rev-vdW-DF2 run on NH2/NH-terminated β-Si3N4(0001) (6.0 NH2 nm⁻², 6.0 NH nm⁻²), band of the antisymmetric Si-N stretch of NH bonded to two Si (one mode per cell) at the reacting site after the step Mo(CO)6 → Mo(CO)5* + CO, 1.5 nm² cell (remark: the product may have lower forms) finished: average interatomic distance in the bonds that stretch = 1.717 Å
DFT-PBEsol run on α-cristobalite SiO2(101) with 4.9 single silanols per nm², band of the O-H stretch of hydrogen-bonded OH bonded to Si (one mode per cell) at the reacting site before the step O-MoCl4* + BEt3 → O-MoEtCl3* + BEt2Cl (earlier: MoCl5 binds at O-H and loses Cl as HCl), 1.6 nm² cell finished: average interatomic distance in the bonds that stretch = 0.985 Å
r2SCAN+rVV10 run on hydroxylated α-Al2O3(0001) with a bridging OH density of 15.3 nm⁻², band of the O-H stretch of OH bonded to two Al (one mode per cell) at the reacting site after the step O-H* + O-Hf(OH)3* → (O)2Hf(OH)2* + H2O (earlier: HfCl4 binds at O-H and loses Cl as HCl, then H2O replaces the grafted group's Cl with OH, releasing HCl (three times)), 1.4 nm² cell (remark: the product may have lower forms) finished: average interatomic distance in the bonds that stretch = 0.962 Å, Cartesian interatomic force constant along the bond = 49.0 eV/Å²
DFT-PBEsol run on hydroxylated m-HfO2(-111) with 2.3 terminal and 2.3 bridging OH groups per nm², band of the O-H stretch of hydrogen-bonded OH bonded to two Hf (one mode per cell) at the reacting site before the step O-H* + AlEt3 → O-AlEt2* + C2H6, 1.3 nm² cell finished: average interatomic distance in the bonds that stretch = 1.029 Å
r2SCAN+rVV10 run on Si(100)-(2×1), with one H on each dimer atom, band of the Hf-O stretch of O bonded to C and Hf (mixed with the O-C stretch of CH3 bonded to O; 2 modes per cell) at the reacting site after the step Si-H* + Hf(OMe)4 → Si-Hf(OMe)3* + MeOH, 1.2 nm² cell (remark: the product may have lower forms) finished: average interatomic distance in the bonds that stretch = 1.904 Å, Cartesian interatomic force constant along the bond = 25.7 eV/Å², share of the assigned vibration in the band = 78 %
r2SCAN+rVV10 run on Mo(110) with no preadsorbed species, band of the Mo-C stretch of C bonded to three Mo and O (one mode per cell) at the reacting site after the step Ru(dmbd)(CO)3 → Ru(dmbd)(CO)2* + CO* (dmbd = 2,3-dimethylbutadiene), 1.1 nm² cell (remark: the product may have lower forms) finished: average interatomic distance in the bonds that stretch = 2.165 Å, Cartesian interatomic force constant along the bond = 7.6 eV/Å², share of the assigned vibration in the band = 60 %
rev-vdW-DF2 run on AlN(10-10) with 1 ML NH2 atop surface Al and 1 ML H atop surface N (one per site), band of the symmetric Si-C stretch of CH3 bonded to Si (mixed with the Al-N stretch of NH bonded to Al and Si; Si-N stretch of NH bonded to Al and Si; the lower in wavenumber of 2 such; one mode per cell) at the reacting site after the step N-H* + SiMe3(NMe2) → N-SiMe3* + HNMe2, 0.9 nm² cell (remark: the product may have lower forms) finished: average interatomic distance in the bonds that stretch = 1.890 Å